Computed values

cassiterite (tin dioxide), Cd replacing Sn, charge state +1, total spin 3/2, approximate point group C1 / DFT-HSE06 / total cadmium spin population 0.14 electrons / total oxygen spin population 2.90 electrons / total tin spin population -0.05 electrons
wurtzite gallium nitride [P6₃mc], Fe–Cd complex (Fe_Ga–Cd_Ga), spin-2 center in the 0 charge state, symmetry close to C1 / PBEsol on HSE06 geometries / total cadmium spin population 0.00 electrons / total iron spin population 3.22 electrons / total gallium spin population 0.16 electrons / total nitrogen spin population 0.62 electrons